Crystal & Space group & Functional & Remark & Formation enthalpy [eV atom⁻¹] \\
\hline
Cs2TaBr6 & Fm-3m & LAK & doubtful: it includes the strain energy of another functional's geometry & -1.70 \\